DFT results

[PBE] Zr2Nb3C2N3 (Cm): calculated band gap Eg = 0.00 eV
[rSCAN] TaNbP2 (Pmm2): calculated band gap Eg = 0.00 eV